Formula	Symmetry	Case	Functional	Remark	Result
the gas-phase dissociation Pt(CO)3(NMe3) → Pt(CO)2(NMe3) + CO	-	-	r2SCAN-D4//ωB97X-D3(BJ)	not checked against measurements	bond dissociation energy (BDE) at 0 K 0.97 eV
amorphous ternary oxide containing gallium and zinc in a mole ratio of 2 to 1	-	O atom (bonded to 2 Ga and 1 Zn at 1.82 to 1.92 Å), defect-free, quenched sample 4	LAK on r2SCAN geometries	such values missed their lab check; a learned potential made the glass	C_Q(¹⁷O) 4.07 MHz
loss of one H atom from adsorbed BH3 to the Mo(321) surface, leaving BH2* and H*, at a (CH3)3CN precoverage of 3.0 per nm²	-	1.67 nm² cell	harmonic transition-state theory on RPBE//rev-vdW-DF2	the layer rearranges into a lower form than its reference; the layer has a lower arrangement that the search missed; counts from the reactant's rearranged layer; the search may have missed a lower arrangement of the layer	log10 k_f(200 °C) in s⁻¹ 13.0; log10 k_f(300 °C) in s⁻¹ 13.1; log10 k_f(400 °C) in s⁻¹ 13.1; log10(k_rev/s⁻¹) at 300 °C, per site at unit coverages 6.5
carborundum (SiC)	P63mc, no. 186	interstitial He atom at a (6,2) stacking fault (double Shockley type) on the (0001) plane, 4H polytype, Zhdanov numbers counted towards the Si face, charge 0	HSE06 on r2SCAN geometries (VASP)	not checked against measurements; the roomier sites of the hexagonal layers at the fault's edges weren't tried	guest–fault segregation energy, lowest site near the fault centre, negative if bound 0.559 eV
an O vacancy near the interface of Si2N2O on Si(001)	-	1.8 Å into the amorphous Si2N2O from interface 2, at a site bonded to 2 Si, Fermi level at the VBM of Si, against O2 molecules	hybrid DFT (HSE06)	one site in one model; the defect moves or rebonds away from this site; not checked against measurements	formation energy (q = 0) 4.84 eV
zirconium monocarbide (ZrC)	Fm-3m, no. 225	Os_i diffusion	optB86b-vdW on r2SCAN geometries	not checked against measurements	barrier to long-range 3D migration 0.90 eV; solution energy at the highest saddle point, relative to bulk Os 9.29 eV
amorphous In-Zn oxide (In:Zn = 5:1)	-	O atom (of a hydroxyl; neighbours In at 2.14 Å (which has 5 O), In at 2.22 Å (6 O), In at 2.33 Å (5 O); H at 1.001 Å; 1.0 Å from the defect) at interstitial H (charge +1; as a hydroxyl; nearest metals In at 2.5 Å, In at 2.6 Å, In at 2.7 Å, In at 2.9 Å and In at 3.0 Å)	r2SCAN with half a core hole	such values missed their lab check; a learned potential made the glass	O K-edge onset energy relative to that of the same atom in the defect-free cell 2.11 eV; O K-edge NEXAFS centroid shift referenced to the same atom without the defect 1.64 eV
hexagonal La2O3	P-3m1	interstitial O, net spin 0 μB at charge 0 and 1 μB at charge -1, in a metastable form at charge 0	hybrid DFT (HSE06)	one charge is never the lowest (negative U)	acceptor ionization energy (0/−) 2.20 eV; transition level ε(0/−) measured down from the CBM 3.04 eV
unsupported w-GaN(0001) film (P6_3mc, 7 cation layers)	-	2×2 cell, with 3 × (OH⁻ added on the positive face and H⁺ added on the negative face), doped with 1 Al for Ga per 35 Å² cell, dopants in the middle layers	r2SCAN+rVV10	not checked against measurements	⟨ECoN⟩ of Al 4.0; avg. bond length (Al) 1.897 Å; mean Al Bader charge 2.42 e; average bond vector change in regions remote from the dopants 0.00 Å
an O vacancy with added 2 H near the interface of amorphous SiO2 on monolayer MoS2	-	1.8 Å into the amorphous SiO2 from interface 1	HISS	one site in one model; not checked against measurements	passivation reaction energy (negative if exothermic) exchanging atoms with H2 molecules at a Fermi level at mid-gap of monolayer MoS2 -1.77 eV
hydroxylated monoclinic ZrO2(-111), with 4.5 bridging OH per nm²	-	C atom (bonded to 2 O and C) of intact adsorbed EtCOOH, coverage 0.75 per nm²	HSE06 ΔSCF on r2SCAN+rVV10 geometries	not checked against measurements; at best metastable, as a reacted form is lower; a bond of the surface opens; less sure, as electrons probably drifted into a level that the hole pulls down	ΔBE(C 1s) relative to the C bonded to 2 O and C in gaseous propanoic acid -1.29 eV
elemental silver (Ag)	Fm-3m, no. 225	vacancy-assisted tungsten migration, on Ag's site, paired with a vacancy of Ag	DFT (r2SCAN)	not checked against measurements	barrier to long-range 3D migration 1.09 eV; highest saddle-point energy for solute jumps, relative to the most stable solute–vacancy pair 1.09 eV; E_b(solute–vacancy), with E_b > 0 for attraction 0.02 eV
wurtzite ZnS with 33.3% Ca on the cation sublattice	-	stress-free, one quasi-random Zn32Ca16S48 cell	r2SCAN+rVV10	not checked against measurements	longitudinal wave velocity along the c axis at constant electric displacement 4.37 km/s
initially clean Al(111) with 10.9 F atoms added per nm²	-	recoil ejection of AlF from the surface, kick along the outward normal to the group AlF as a whole, which has 4 Al-F bonds to the surface and whose Al lies 1.55 Å below the highest atom, 0.83 nm² cell at 0 K	r2SCAN+rVV10 on r2SCAN geometries	the same calculation in r2SCAN missed its lab check on differences between elements' cohesive energies	E_removal (neutral AlF to infinite separation, unrelaxed) 7.95 eV
PF3 adspecies on the Al termination of Ni2Al3(10-11)	-	-	rev-vdW-DF2	an adsorbate has partly split; some starts fell apart, so it may be short-lived	minimum bond length from adsorbed-species fluorine to surface aluminum 1.78 Å; minimum bond length from adsorbed-species phosphorus to surface aluminum 2.61 Å; maximum F–P bond distance in the adsorbate 2.17 Å
ZrCp(NMe2)3 adsorbed on bare GaN(10-10)	-	coverage 0.55 per nm², intact	r2SCAN+rVV10	not checked against measurements; partly dissociated, with a bond stretched by over 18%	E_ad (negative values indicate attraction to the surface) -3.85 eV
bare Ti(0001)	-	surface Ti atom (bonded to 9 Ti, and to 2 Cl and W of the adsorbate; 0.3 Å above the adsorbate-free surface's top heavy atom; one of 2 alike) beside the adsorbed product of the step WCl5 → WCl4* + Cl*, coverage 0.84 per nm²	RPBE ΔSCF on r2SCAN+rVV10 geometries	its lab check passed, but had no case like this; the product may have lower forms	binding energy of the Ti 2p3/2 photoemission line (zero at the Fermi level, calibrated using one measured line) 453.85 eV; Ti 2p3/2 chemical shift referenced to the substrate's own Ti 2p3/2 line 0.11 eV
V_O near the interface of nitrided SiO2 on Si(001)	-	1.1 Å into the amorphous SiO2 from interface 1, at a site bonded to 2 Si	hybrid DFT (HSE06)	one site in one model; one charge is only metastable; this method missed its lab check	E_t − E_v (+2/0), a-SiO2 2.49 eV; CTL (+2/0) depth below the a-SiO2 CBM 4.98 eV; energy of the +1/0 charge transition level above the valence-band maximum of silicon -2.38 eV; trap level depth E_c − E_t for the +1/0 transition, relative to E_c of silicon 3.50 eV; E_t − E_v (+1/0), a-SiO2 1.43 eV; CTL (+1/0) depth below the a-SiO2 CBM 6.04 eV
S at an O vacancy near the interface of SiO2 with the polar faces of 4H-SiC	-	0.7 Å into the amorphous SiO2 from interface 2, the C face, (000-1), of 4H-SiC against SiO2	hybrid DFT (HSE06)	one site in one model; not checked against measurements	passivation reaction energy (negative if exothermic) exchanging atoms with orthorhombic S8 (Fermi level at mid-gap of 4H-SiC) -0.60 eV; passivation reaction energy (negative if exothermic) from H2S, releasing H2 (Fermi level at mid-gap of 4H-SiC) -0.17 eV
amorphous ternary oxide containing indium and gallium in a mole ratio of 1 to 1	-	O atom (bonded to 3 In and 1 Ga; to 3 In without the defect; 2.24 Å from the defect) at an O vacancy with one H 2.1 Å away (charge -1; as H on metal; the missing O was bonded to 2 In and 1 Ga; the metals nearest to the vacant site are Ga at 1.6 Å, In at 2.0 Å, In at 2.2 Å, In at 3.7 Å and Ga at 3.7 Å)	DFT (r2SCAN)	not checked against measurements; a learned potential made the glass; it may ionize in a larger cell; metals trap two of the electrons, and in HSE06 such forms are almost never as stable as charge +1; without the cell's charged background, about 0.2 eV higher per unit of positive charge; with the core hole its sign may differ	O 1s BE shift (initial state only) vs. mean O BE of the defect-free film -0.22 eV; change in the atom's initial-state O 1s binding energy on introducing the defect 0.06 eV
zirconium (Zr)	P63/mmc, no. 194	B_i diffusion, in the fastest direction, within the (001) plane, under 1 bar each of B2H6 and H2, as if the solution stayed dilute and no compound formed	RPBE + harmonic transition-state theory on rescaled r2SCAN geometries and vibrations	the same calculation in r2SCAN missed its lab check on diffusivities; beyond the dilute limit, so only a formal value	common logarithm of the permeability coefficient in atoms per metre per second at 100 °C 17.1; common logarithm of the permeability coefficient in atoms per metre per second at 400 °C 22.1; common logarithm of the permeability coefficient in atoms per metre per second at 800 °C 24.5
amorphous In-Zn oxide (In:Zn = 1:2)	-	O atom (bonded to 2 In and 2 Zn at 1.95 to 2.31 Å), defect-free, quenched sample 3	r2SCAN with semicore states	such values missed their lab check; a learned potential made the glass	C_Q(¹⁷O) 2.53 MHz
pristine Co(0001)	-	C atom (bonded to H and 2 C; one of 2 alike) of intact adsorbed CoCp2, coverage 1.19 per nm²	PBEsol ΔSCF on r2SCAN+rVV10 geometries	not checked against measurements; partly dissociated, with a bond stretched by over 18%; at best metastable, as a reacted form is lower	E_B(C 1s) + Φ(adsorbate-free surface) − E_B(C 1s of C bonded to 4 H in gas-phase CH4) -1.64 eV
Ge(100)-(2×1), with one SH and one H on each dimer, and every SH on the same side of the row	-	band of the antisymmetric Hf-Cl stretch of Cl bonded to Hf (one mode per cell) at the reacting site after the step S-H* + HfCl4 → S-HfCl3* + HCl, 1.3 nm² cell	rev-vdW-DF2	not checked against measurements; the product may have lower forms	infrared intensity I_⊥ (per cell, field perpendicular to the surface plane) 2.5 km/mol
AlP	F-43m	in shear on (111) along [-1-12], other stresses relaxed	RPBE	-	true stress in shear at 1.4% strain 0.55 GPa; true stress in shear at 3.5% strain 1.42 GPa; true stress in shear at 7% strain 2.97 GPa; true stress in shear at 10.5% strain 4.62 GPa; true stress in shear at 14% strain 6.34 GPa; true stress in shear at 17.5% strain 8.08 GPa
an O vacancy with added 2 H near the interface of orthorhombic Hf0.5Zr0.5O2(100) on amorphous SiO2	-	0.7 Å into the orthorhombic Hf0.5Zr0.5O2 from interface 1	hybrid DFT (HSE06)	one site in one model; a lower state of another sort isn't counted; not checked against measurements	binding energy (positive if bound) relative to 2 separate atoms of interstitial H 6.2 Å into the orthorhombic Hf0.5Zr0.5O2 (Fermi level at mid-gap of orthorhombic Hf0.5Zr0.5O2) 0.66 eV
α-In2Se3-like monolayer In2S3	-	at +4% biaxial strain, in a form with one metal between sixfold and fourfold, on the polar form's lattice	DFT (PBEsol)	not checked against measurements	E − E_polar 76.95 meV per 5-atom cell
amorphous SiO2 with 4.1 F per nm²	-	intact adsorbed AlMe2Cl, coverage 0.69 per nm²	r2SCAN on r2SCAN+rVV10 geometries	one small patch, and a learned potential made the glass; the surface is metastable, as it has a lower form; at best metastable, as a reacted form is lower	E_vac(with adsorbate) − E_vac(without adsorbate) 0.05 eV
HfO2/SiO2/strained-Si0.75Ge0.25(001) stack (Si in-plane lattice parameter)	-	O atom (bonded to 2 Si at 1.64 Å with an angle of 138°; 2.5 Å from the defect's centre; 0.1 Å into the Si0.75Ge0.25 from the Si0.75Ge0.25/SiO2 interface at the channel's lower face) at interstitial H (charge 0; spin moment 1 μB; 1.4 Å into the amorphous SiO2 from the Si0.75Ge0.25/SiO2 interface at the channel's lower face) in a stack	HSE06 ΔSCF	atoms' shifts narrowly missed their lab check; one small model of the interface; the alloy is an ordered stand-in; the mean of any spin-split line	ΔBE (O 1s, same atom, with defect minus without) 0.05 eV
amorphous ternary oxide containing indium and gallium in a mole ratio of 1 to 5	-	Ga atom (bonded to 4 O; 3.08 Å from the defect) at an O vacancy (charge +2; the missing O was bonded to 4 Ga; nearest metals Ga at 2.1 Å, Ga at 2.3 Å, Ga at 2.4 Å, Ga at 2.7 Å and Ga at 3.1 Å)	HSE06 on r2SCAN geometries	such values missed their lab check; a learned potential made the glass; includes a lasting rearrangement of the glass	⁷¹Ga quadrupolar coupling constant C_Q 17.5 MHz
otherwise H-passivated Ge(001)-2×1 surface	-	reaction SiHCl3(g) → SiHCl2* + Cl* (dissociative adsorption; SiHCl2 goes to the Ge atom and Cl to the Sn atom) at neighbouring atoms of two dimers in one row (bare Ge and bare Sn), 2.56 nm² cell	HSE06-D3(BJ)//r2SCAN+rVV10 with a ωB97M-V cluster correction	r2SCAN+rVV10 missed its lab check on barriers	energy barrier measured from the adsorbed state 0.53 eV; E_TS − E(separated reactants) -0.13 eV; energy barrier of the reverse step 1.71 eV; overall energy barrier (largest rise from any state to a later one) 0.53 eV
amorphous In-Ga-Zn oxide (In:Ga:Zn = 3:2:1)	-	Ga atom (with a share of the trapped electrons; neighbours O at 1.85, 1.90 and 1.95 Å; nearest metal Ga at 2.44 Å; 1.77 Å from the defect) at an O vacancy (charge 0; the missing O was bonded to 2 In and 2 Ga; nearest metals Ga at 1.7 Å, Ga at 1.8 Å, In at 2.0 Å, In at 2.4 Å and In at 3.5 Å)	DFT (r2SCAN)	a learned potential made the glass; includes a lasting rearrangement of the glass	s-electron gain inside the atomic sphere vs. the same atom with no defect 0.08